DFT results

## diamond cubic Si (space group Fd-3m), C on Si's site next to interstitial Co, charge 0, spin 1/2, about C2v symmetry, nucleus: Si with 4 Si at 2.35 to 2.36 Å, 4.56 Å from the atom with the most spin, mean of 4 alike
hybrid DFT (HSE06) results
remark: the isotropic part lacks core polarization
isotropic ²⁹Si hyperfine coupling a: -11.2 MHz
axial ²⁹Si hyperfine coupling b (A∥ = a + 2b): -1.24 MHz

## 4H-silicon carbide (space group P6₃mc, #186), pair made of a F-for-C substitution and a N-for-C substitution (F_C–N_C), 4H polytype, charge +1, spin 1/2, on the hexagonal site of C and the quasi-cubic site of C, about C1 symmetry, nucleus: Si with 3 C at 1.87 to 1.99 Å, 3.11 Å from the atom with the most spin
PBEsol on HSE06 geometries results
remark: this charge is never the stable one; rough, as it's sensitive to the k-mesh; the isotropic part lacks core polarization
isotropic ²⁹Si hyperfine coupling a: 16.5 MHz
axial ²⁹Si hyperfine coupling b (A∥ = a + 2b): -3.89 MHz